* trigonal In2AlAsSb2 (space group #156), Mg(In) defect (next to 1 As and 3 Sb), (0001) biaxial strain ε_∥ = +2% (ordered-cell indexing), 1 of 8 sublattice sites: LDA substitutional energy 0.21 eV
* orthorhombic ordered Sc0.6In0.4N (space group #71), Sn(Sc) defect (site 1 of 2), 1 in every 9 substituted: PBEsol (remark: doubtful: it includes the strain energy of another functional's geometry) substitutional energy 6.13 eV
* cubic ordered Ba0.75Sr0.25S (space group #221), Mg(Sr) defect, 1 in every 4 substituted: PW91 (remark: doubtful: it includes the strain energy of another functional's geometry) substitutional energy 2.35 eV
* monoclinic GeC (germanium carbide) (space group #8), In(Ge) defect (site 5 of 5), 1 in every 15 substituted: r2SCAN substitutional energy 2.36 eV
* CdHgSTe (space group R3m), Se substituting for Te, 1 in 7: rev-vdW-DF2 (remark: doubtful: it includes the strain energy of another functional's geometry) substitutional energy -0.46 eV
* monoclinic ordered Ta0.8Nb0.2C (space group #12), W(Ta) defect (site 2 of 2), 1 in every 12 substituted: WC (remark: doubtful: it includes the strain energy of another functional's geometry) substitutional energy 1.75 eV
* tetragonal Sr2ZrSnO6 (space group #87), Bi(Sr) defect, 1 in every 6 substituted: PBE (remark: doubtful: it includes the strain energy of another functional's geometry) substitutional energy 6.26 eV
* hexagonal NbW3Se8 (space group #187), As(Se) defect (site 2 of 4), 1 in every 24 substituted: r2SCAN (remark: doubtful: it includes the strain energy of another functional's geometry) substitutional energy 1.58 eV